Computed values

trigonal Au2Ag3Sc4 (P-3m1, #164) | DFT-r2SCAN | unscreened Drude plasma energy 3.06 eV | lowest principal unscreened plasma frequency 2.92 eV | ħω of the lowest plasmon 11.19 eV | −ε_1/ε_2 at 633 nm 0.59 | opaque-surface solar absorptance α_sol 40 % | VLT (10 nm film) 45 %
orthorhombic Ga8Ag3Ba3 (Immm, #71) | DFT-r2SCAN | unscreened Drude plasma energy 3.29 eV | lowest principal unscreened plasma frequency 3.00 eV | ħω of the lowest plasmon 11.11 eV | opaque-surface solar absorptance α_sol 41 % | VLT (10 nm film) 18 % | hyperbolic window width 0.00 eV
hexagonal Pb3NiHo5 (P6_3/mcm, #193) | DFT-r2SCAN | unscreened Drude plasma energy 2.29 eV | lowest principal unscreened plasma frequency 1.77 eV | ħω of the lowest plasmon 12.95 eV | opaque-surface solar absorptance α_sol 48 % | VLT (10 nm film) 29 % | hyperbolic window width 0.00 eV
Sc5IrAu4 (P4/mmm) | DFT-r2SCAN | unscreened Drude plasma energy 5.42 eV | lowest principal unscreened plasma frequency 4.67 eV | ħω of the lowest plasmon 12.13 eV | −ε_1/ε_2 at 633 nm 0.60 | opaque-surface solar absorptance α_sol 40 % | VLT (10 nm film) 58 %
tetragonal GaRhMg2Sr (P4/mmm, #123) | DFT-r2SCAN | unscreened Drude plasma energy 3.63 eV | lowest principal unscreened plasma frequency 3.42 eV | ħω of the lowest plasmon 11.42 eV | opaque-surface solar absorptance α_sol 57 % | VLT (10 nm film) 35 % | hyperbolic window width 0.00 eV
cubic AlZnCuY (F-43m, #216) | DFT-r2SCAN | unscreened Drude plasma energy 5.95 eV | ħω of the lowest plasmon 14.28 eV | onset of interband transitions 0.50 eV | opaque-surface solar absorptance α_sol 43 % | VLT (10 nm film) 17 % | average interband contribution to Im(ε) in the 800–2500 nm range 7.2
hexagonal In4Ag3 (P6/mmm, #191) | DFT-r2SCAN | unscreened Drude plasma energy 7.40 eV | lowest principal unscreened plasma frequency 6.76 eV | ħω of the lowest plasmon 10.13 eV | −ε_1/ε_2 at 633 nm 2.0 | opaque-surface solar absorptance α_sol 15 % | VLT (10 nm film) 20 %
tetragonal ordered Sr0.75Ca0.25Mg (P4/mmm, #123) | DFT-r2SCAN | unscreened Drude plasma energy 4.66 eV | lowest principal unscreened plasma frequency 4.56 eV | ħω of the lowest plasmon 9.29 eV | −ε_1/ε_2 at 633 nm 0.41 | opaque-surface solar absorptance α_sol 33 % | VLT (10 nm film) 38 %